When a Ga atom (bonded to 4 O at 1.83 to 1.87 Å) in amorphous InGaZnO4 (cooled at 3 K/ps) (defect-free, quenched sample 4) is calculated with LAK on r2SCAN geometries (remark: such values missed their lab check; a learned potential made the glass), the C_Q(⁷¹Ga) is 7.9 MHz.